Calculated properties

Within AMSET without the carriers' screening of phonons (r2SCAN's bands fitted to HSE06's, with spin-orbit coupling), AlAg2BSe4 [I-4, No. 82] is found to have an AMSET thermopower at n = 10¹⁹ cm⁻³ and T = 900 K of -218 μV K⁻¹ and an electron POP scattering rate at 900 K (undoped crystal) of 95.5 per ps.
Zn4SeS3 [I-42m, No. 121] (temperature: 900, bands: hse06, carriers: electrons, doping: 19) was studied in AMSET without the carriers' screening of phonons (r2SCAN's bands fitted to HSE06's, with spin-orbit coupling), where its AMSET thermopower at n = 10¹⁹ cm⁻³ and T = 900 K equals -230 μV K⁻¹, its (S²σ)_max (n-type, T = 900 K, AMSET) equals 4.5 μW/(cm K²), its AMSET power factor at 900 K and optimal electron doping along the most favourable axis equals 4.5 μW/(cm K²), its thermoelectric power factor (PF) anisotropy ratio, best/worst axis, with electron doping optimised for the best axis (AMSET, T = 900 K) equals 1.0 and its maximum n-type thermoelectric figure of merit at 900 K for an assumed κL equals 0.32.
Within AMSET without the carriers' screening of phonons (r2SCAN's bands fitted to HSE06's, with spin-orbit coupling), MgCdZn2Te4 [I-42m] is found to have an AMSET thermopower at n = 10¹⁹ cm⁻³ and T = 900 K of -211 μV K⁻¹, an electron POP scattering rate at 900 K (undoped crystal) of 104.4 per ps, a Fröhlich scattering fraction for electrons in the impurity-free crystal at 900 K of 93 % and an electrical conductivity σ calculated with AMSET for 10¹⁹ cm⁻³ electron doping at 900 K of 117 S/cm.
Within AMSET without the carriers' screening of phonons (r2SCAN's bands fitted to HSE06's, with spin-orbit coupling), antifluorite Mg2Ge [Fm-3m, No. 225] is found to have an AMSET thermopower at n = 10¹⁹ cm⁻³ and T = 900 K of -273 μV K⁻¹, an electron POP scattering rate at 900 K (undoped crystal) of 83.4 per ps and a Fröhlich scattering fraction for electrons in the impurity-free crystal at 900 K of 88 %.
Within AMSET without the carriers' screening of phonons (r2SCAN's bands fitted to HSE06's, with spin-orbit coupling), TlSeS2 [P1, No. 1] is found to have an AMSET thermopower at n = 10¹⁹ cm⁻³ and T = 900 K of -415 μV K⁻¹, an electron POP scattering rate at 900 K (undoped crystal) of 417.1 per ps and a Fröhlich scattering fraction for electrons in the impurity-free crystal at 900 K of 84 %.
LaVO4 [P21/c] (temperature: 900, bands: hse06, carriers: electrons, doping: 19) was studied in AMSET without the carriers' screening of phonons (r2SCAN's bands fitted to HSE06's, with spin-orbit coupling), where its AMSET thermopower at n = 10¹⁹ cm⁻³ and T = 900 K equals -622 μV K⁻¹, its (S²σ)_max (n-type, T = 900 K, AMSET) equals 0.7 μW/(cm K²), its AMSET power factor at 900 K and optimal electron doping along the most favourable axis equals 0.8 μW/(cm K²), its thermoelectric power factor (PF) anisotropy ratio, best/worst axis, with electron doping optimised for the best axis (AMSET, T = 900 K) equals 1.6 and its maximum n-type thermoelectric figure of merit at 900 K for an assumed κL equals 0.06.
Zn4CdSe5 [I-4, No. 82] (temperature: 900, bands: hse06, carriers: electrons, doping: 19) was studied in AMSET without the carriers' screening of phonons (r2SCAN's bands fitted to HSE06's, with spin-orbit coupling), where its AMSET thermopower at n = 10¹⁹ cm⁻³ and T = 900 K equals -195 μV K⁻¹.